Calculated properties

## BaBe13 (Fm-3c)
PBEsol results
B_0: 92 GPa

## weberite-type Y3TaO7 (No. 20)
r²SCAN results
B_0: 148 GPa